Calculated properties

SiO2/Si(111) stack (structure 2), O atom (bonded to 2 Si at 1.60 to 1.62 Å with an angle of 159°; 3.9 Å from the defect's centre; 1.9 Å into the amorphous SiO2 from the interface) at a Si dangling bond (backed by three Si, a centre of the Pb family) (charge -1; 0.6 Å into the Si from the interface) in a stack; HSE06 ΔSCF (remark: atoms' shifts narrowly missed their lab check; one small model of the interface); core-level O 1s binding-energy shift (relative to the same atom without the defect): -0.50 eV
regular O atom near the interface of Al2O3 on cation-terminated In0.5Ga0.5As(001), 1.2 Å into the amorphous Al2O3 from interface 1, the upper cation-terminated (001) face of In0.5Ga0.5As against Al2O3, total charge +1, reaction: H in a bond of the channel → H on the interface's O; r²SCAN (remark: one path at one site in one model; the bonds that change differ from those named; only H's modes are counted; not checked against measurements); zero-point correction to the forward barrier (with hydrogen): -0.074 eV; zero-point correction to the forward barrier (with deuterium): -0.052 eV; zero-point correction to the reverse barrier (with hydrogen): -0.185 eV; zero-point correction to the reverse barrier (with deuterium): -0.131 eV; zero-point correction to the reaction energy (with hydrogen): 0.111 eV; zero-point correction to the reaction energy (with deuterium): 0.079 eV